Q: What does AM05 give for VWMo2Si8 (I-4m2)?
A: The formation energy is -0.60 eV/atom.

Q: What does PET-OMat-S (machine-learned potential) give for monoclinic Co2GeSi (P21)?
A: The formation energy is -0.38 eV/atom.

Task: estimate the MACE-MPA-0 (machine-learned potential) result for SnPS3 (P21/c).
Answer: formation energy -0.36 eV/atom

Task: estimate the SevenNet-l3i5 (machine-learned potential) result for hexagonal LiNa2O4Sb (P-6m2).
Answer: formation energy -1.31 eV/atom

Task: estimate the PBE+D3(BJ) result for monoclinic AuBiCl4 (C2/m).
Answer: formation energy -0.65 eV/atom

Q: What does DFT (PBEsol) give for hexagonal AlGa2N3 (P63mc)?
A: The formation energy is -0.92 eV/atom.

Task: estimate the PBE+D3 result for trigonal C5Si4Sn (P3m1) (remark: doubtful: it includes the strain energy of another functional's geometry).
Answer: formation energy 0.04 eV/atom

Q: What does DFT (PBEsol) give for tetragonal CoLa2O6Zr (P4/mmm)?
A: The formation energy is -2.85 eV/atom.